Calculated properties

- Co Σ19(331) GB with F_Co at the loose site: r²SCAN E_seg per defect -2.34 eV, grain boundary energy per unit area -1.44 J/m², excess volume 0.925 Å, specific resistance γR 1.528 fΩ m²
- a Σ19(331) grain boundary in Cu with its tight atom taken out, in a 2-fold cell: PET-MAD (a learned potential) E_seg per defect -0.809 eV, grain boundary energy per unit area 1.13 J/m², excess volume 0.328 Å
- Σ9(221) grain boundary in Cu with substitutional S at the loose site (2-fold supercell): r2SCAN (VASP, on a learned potential's structure, coarse mesh) E_seg per defect -0.553 eV
- Σ = 9 (114) CSL boundary in molybdenum (second configuration) doped interstitially with S at site 2: r2SCAN (our DFT code, relaxing) E_seg per defect -2.92 eV, excess volume 0.690 Å, specific resistance γR 1.333 fΩ m²
- model 2 of the (10-14) boundary between Ru grains with the most tightly packed atom removed: r²SCAN E_seg per defect -2.32 eV, grain boundary energy per unit area 2.19 J/m², excess volume 0.293 Å, specific resistance γR 0.6124 fΩ m²
- a Σ13(510) grain boundary in W with Cl in hole 1 and Cl in hole 2: PET-MAD (a learned potential) E_seg per defect -3.05 eV, grain boundary energy per unit area -1.60 J/m², excess volume 1.18 Å
- Cu Σ11(113) GB (4× cell) + C_Cu (loose site) + vacancy (tight site): PET-MAD (a learned potential) E_seg per defect 0.202 eV, grain boundary energy per unit area 0.945 J/m², excess volume 0.595 Å
- Σ9(221) grain boundary in Ir with H in hole 1 and H in hole 2 and H in hole 3: r2SCAN (VASP, on a learned potential's structure, mesh ang: 32) E_seg per defect -0.664 eV
- Σ5(310) boundary in Mo with co-segregated C (interstitial position 1) and O (open substitutional position): PET-MAD (a learned potential) E_seg per defect -1.82 eV, excess volume 0.973 Å
- Rh Σ5(210) GB with P_i (site 1) + F_i (site 2): PET-MAD (a learned potential) E_seg per defect -1.39 eV, grain boundary energy per unit area -1.39 J/m², excess volume 1.55 Å
- Σ27(115) grain boundary in Rh with O at interstitial site 1 and substitutional Cl at the loose site: r²SCAN E_seg per defect -2.11 eV, grain boundary energy per unit area -2.19 J/m², excess volume 1.56 Å, specific resistance γR 0.6701 fΩ m²
- Ru (20-23) grain boundary with C at interstitial site 3: PET-MAD (a learned potential) E_seg per defect -0.362 eV, excess volume 0.437 Å